{"compound": "orthorhombic Ba5P4", "space_group": "Cmce, orthorhombic", "system": "La replacing Ba (14-fold site), substituted fraction x = 1/20", "method": "r2SCAN+D4", "net spin moment of the cell [μB]": 1, "largest spin moment on one atom [μB]": 0.250}
{"compound": "trigonal LiBa3Nb2O9", "space_group": "P-3m1, trigonal", "system": "neutral O vacancy (next to 2 Nb), 45-site supercell", "method": "HSE06", "density of states within about 0.4 eV of the Fermi level [states/eV per atom]": 0.393}
{"compound": "orthorhombic TaNbC", "space_group": "Pmc21, orthorhombic", "method": "PET-OMat-S (machine-learned potential)", "transverse speed of sound in a polycrystal [km/s]": 3.115, "elastic Debye temperature [K]": 428.9}
{"compound": "orthorhombic Ta5Pt3", "space_group": "Cmmm, orthorhombic", "method": "LAK", "remark": "doubtful: it includes the strain energy of another functional's geometry", "energy of formation [eV/atom]": -0.47}
{"compound": "monoclinic Mg3Se2Te", "space_group": "Cc, monoclinic", "system": "(010) face, 19.4 Å thick layer", "method": "HSE06", "ionization energy [eV]": 6.59}
{"compound": "orthorhombic Mo4C3Si", "space_group": "Pmm2, orthorhombic", "system": "neutral Si-on-C antisite (site 3 of 3), 32-atom simulation cell, with respect to the elemental phases", "method": "PET-OMAD-S (machine-learned potential)", "defect formation energy [eV]": 0.50}
{"compound": "rhombohedral Mg2ScSbO6", "space_group": "R3, rhombohedral", "system": "neutral Sb vacancy, 40-site supercell", "method": "r²SCAN", "mean outward shift of the defect site's first shell of neighbours [Å]": 0.232, "largest shift of a host atom [Å]": 0.304}
{"compound": "Bi3SbSe6", "space_group": "P21/m", "system": "(010) surface, 4.1 Å film", "method": "PBEsol", "ionization energy [eV]": 5.24}
{"compound": "trigonal TaWSe2Te2", "space_group": "P3m1, trigonal", "system": "Cl replacing Se (site 2 of 4), substituted fraction x = 1/12", "method": "r2SCAN+rVV10+SOC", "density of states within about 0.4 eV of the Fermi level [states/eV per atom]": 0.360}
{"compound": "rhombohedral Nb2Mo3", "space_group": "R-3m, rhombohedral", "system": "neutral interstitial B atom, Nb-rich limit, 35-atom supercell", "method": "WC", "remark": "doubtful: it includes the strain energy of another functional's geometry", "defect formation energy [eV]": 1.04}
{"compound": "triclinic Fe2SiGe7As3P5", "space_group": "P1, triclinic", "method": "r2SCAN+rVV10", "median energy of the optical transitions [eV]": 3.580}
{"compound": "famatinite Cu3SbS4", "space_group": "I-42m, tetragonal", "system": "Si replacing S, substituted fraction x = 1/16", "method": "r²SCAN", "density of states within about 0.4 eV of the Fermi level [states/eV per atom]": 0.309}